Ag3 P11 (Cm), Se replacing P (Se(P)), Wyckoff site 2a, (x, y, z) = (0.81, 0, 0.04), atomic chemical potentials minimizing the defect formation energy
functional: r2SCAN with HSE06 band edges
charge-state +1 formation energy (E_F at the VB maximum): 0.14 eV
charge-state 0 formation energy (E_F at the VB maximum): 1.05 eV
charge-state -1 formation energy (E_F at the VB maximum): 2.09 eV
charge-state -2 formation energy (E_F at the VB maximum): 4.04 eV
charge-state -3 formation energy (E_F at the VB maximum): 5.57 eV

4H-carborundum, Al at an interstitial site (Al(i))
functional: HSE06 hybrid DFT
remark: further charges may be stable
donor level (+/0) below E_c: 0.05 eV

hafnium iodide (C2/c), Al replacing Hf (Al(Hf)), under the most favorable growth conditions for the defect
functional: r2SCAN+rVV10 with HSE06 band edges
E_form (E_F at midgap): 1.89 eV

SnSbSe3 (P21/m)
functional: r2SCAN+rVV10
layer thickness d (between outermost atomic centres): 6.82 Å
bulk interlayer spacing: 9.66 Å
shortest distance between atoms in adjacent layers: 3.67 Å

Ca2AuN (Cmcm), (010) surface, ending in Au over Ca
functional: r2SCAN meta-GGA
isotropic surface stress f (tensile positive): 0.6 N/m

bixbyite In2O3 (Ia-3), interstitial F, in the growth that favours it most
functional: r2SCAN with HSE06 band edges
remark: further charges may be stable
charge-state +1 formation energy (E_F at the VB maximum): 2.90 eV
charge-state 0 formation energy (E_F at the VB maximum): 2.34 eV
charge-state -1 formation energy (E_F at the VB maximum): 3.46 eV

magnesium thioaluminate (R-3m), Li replacing Mg (Li(Mg)), under the most favorable growth conditions for the defect
functional: r2SCAN+rVV10 with HSE06 band edges
E_form (E_F at midgap): 0.74 eV

Ca2 Ge1 Pt2(001) slab (C2/c), outermost layer Ge, subsurface Ca and, on the other side, outermost layer Ca, subsurface 2 Pt
functional: r2SCAN meta-GGA
surface energy averaged over both terminations: 1.07 J/m²
mean tensile surface stress averaged over in-plane directions: 1.0 N/m

FeVMoO7 (P-1), (101) surface, ending in O (out of FeO2) over Mo, 2 O, O, FeO (out of FeO2) and 2 O
functional: r2SCAN+U
perpendicular relaxation of the outermost oxygen atoms away from the slab's central plane: -0.31 Å

La2 S5 Sn1 (Pbam), H at an interstitial site (H(i)), under the most favorable growth conditions for the defect
functional: r2SCAN with HSE06 band edges
charge-state +1 formation energy (E_F at the VB maximum): 0.24 eV
charge-state 0 formation energy (E_F at the VB maximum): 0.83 eV

silicon(IV) selenide (I4/mcm), As replacing Si (As(Si))
functional: r2SCAN+rVV10 with HSE06 band edges
no-phonon line energy for hole trapping by the defect in charge state -1: 1.38 eV
lattice reorganization energy λ (h⁺ capture, initial q = -1): 0.46 eV
average phonon energy for hole capture in charge state -1: 22 meV
classical hole capture barrier from the configuration coordinate diagram (initial charge -1): 0.47 eV
luminescence peak if a centre of charge -1 captures a hole radiatively: 0.92 eV
emission FWHM at 300 K for hole capture in charge state -1: 0.37 eV

Ba2 Cu3 S6 V1(100) slab (C2/c), outermost layer Ba, subsurface 3 S, from the bulk band edges
functional: r2SCAN meta-GGA
ionization energy: 4.28 eV